Formula  Space group  Case  Functional  Remark  Result
SrSn4Se2S3  Immm  lattice parameters set to SrPb4Se2S3 values  r2SCAN  -  ⟨dNN⟩ 3.006 Å; average Sn-site bond length (6 nearest neighbors) 3.026 Å
LiTlRuH6  P312  -  r2SCAN  -  volume per atom 10.6 Å3/atom
ZnC4H4SeS3  P1  external pressure of 2 GPa  PBEsol  -  computed lowest direct band-gap energy E_dir 1.976 eV
RbBeCl3  Cmc21  +2.4% [001] uniaxial strain  r²SCAN+D3(BJ)  without LO-TO splitting  highest optical phonon frequency at Γ 637 1/cm
Bi3SbO2Te4  Cm  -  MACE-MPA-0+D3(BJ) (machine-learned potential)  without LO-TO splitting  highest optical phonon frequency at Γ 529 1/cm
Ba8Sb3As  Amm2  -  SevenNet-l3i5 (machine-learned potential)  -  E_form -0.89 eV per atom
Ni5Sn  Cmmm  -  PBEsol  -  volume per atom 11.7 Å3/atom
Sr2AlTaO6  R-3  -  PBEsol  -  computed lowest direct band-gap energy E_dir 3.670 eV
LiPbCl3  Pm  -  optB86b-vdW  -  computed lowest direct band-gap energy E_dir 3.584 eV
LaNbSe4  C2/c  -  mTASK  -  average electron effective mass 0.39 m_e
Zr2RhNiCu2Al2  P-4m2  -  PET-OMat-S (machine-learned potential)  -  E_form -0.56 eV per atom
Be2PbS3  P-3m1  -  SCAN+rVV10  -  volume per atom 16.2 Å3/atom
Cs2AcLaS4  P2/m  -  PBEsol  -  incompressibility 39 GPa
HfZrZnIn  I4/mmm  external pressure of 15 GPa  r2SCAN  -  wavenumber of the lowest-lying optical phonon at the Brillouin zone centre (negative if imaginary) 76.16 1/cm
CrB-type ScSi  -  -  TM  -  electronic DOS in a window of about ±0.2 eV centered on the Fermi energy 0.507 states/eV per atom; avg. Fermi velocity vF 4.433 10⁵ m/s
Sr2IrCd  Cm  -  HSE06  -  incompressibility 23 GPa